Calculations on [Ge(C6H4O2)2(H2O)2] (solvent: water) (octahedral, singlet, ligand bound by 4 phenolic O; ligand, in any protonation state: catecholate) with B3LYP-D4/C-PCM with no outer waters yield a shortest bond length from Ge to the ligand's phenolic O of 1.852 Å, a longest bond length from Ge to the ligand's phenolic O of 1.863 Å, a shortest bond length from Ge to water of 2.081 Å and a longest bond length from Ge to water of 2.086 Å.